First-principles data

crystal; symmetry; system; method; result
NaHSO4·H2O; Cc, no. 9; (010) surface plane, top layer O (out of HO), then H (out of HO) and H, from the bulk band edges; HSE06 hybrid DFT; ionization potential (IP) 8.72 eV
Cu3NbO4; I-42m, no. 121; (110) surface plane, top layer half a plane of Cu, then O; r2SCAN meta-GGA; Cu surface-atom displacement along the outward normal, referenced to the slab center -0.42 angstrom